ordered Mg₀.₅Cd₀.₅O (010) (#59), 9.0 Å thin film | HISS (remark: doubtful: it includes the strain energy of another functional's geometry) | surface energy σ 0.8 J/m²
W2S3Se (P21/m) | r²SCAN+D3(BJ) | mean interlayer spacing ⟨d⟩ 6.314 Å
Sc₂InSe (#194) | PBEsol | mean density of states in a window of roughly ±0.4 eV centred on EF 0.587 states/eV per atom
Pt₇Cu (#225), gold-on-platinum substitution (next to 12 Pt), 1 out of 28 | BEEF-vdW | energy of substitution 0.5 eV
Ti₂TaCo₃ (#123) | PBEsol | mean density of states in a window of roughly ±0.4 eV centred on EF 1.016 states/eV per atom
CrP4 (C2/c) | r2SCAN | formation energy from the elements -0.3 eV per atom
GaAl₄B₃P₈ (#8), neutral phosphorus-site vacancy (site 5 of 6), supercell size: 32 atoms | MS-B86bl | calculated widest band gap in the vicinity of the Fermi level 0.431 eV | calculated HOMO-LUMO energy gap ΔEHL 0.000 eV
Ba₂Cu₄Zn₅ (#12) | rev-vdW-DF2 (remark: doubtful: it includes the strain energy of another functional's geometry) | formation energy from the elements -0.1 eV per atom
ordered Hg₀.₅Zn₀.₅S (010) (#33), 11.9 Å thin film | r²SCAN+SOC | ionization potential 6.1 eV
CsKOs2F12 (R-3m) | SevenNet-0 (machine-learned potential) | ΘD (elastic) 152.8 K
Ta8W (I4/mmm), neutral Ta vacancy (8-fold site), 27-atom cell | r2SCAN | mean radial displacement of the defect's first coordination shell (positive outward) -0.110 Å | largest atomic shift in the host crystal 0.133 Å
RbBi₂Br₇ (110) (#2), 12.7 Å thin film | LDA (remark: doubtful: it includes the strain energy of another functional's geometry) | surface energy σ 0.4 J/m²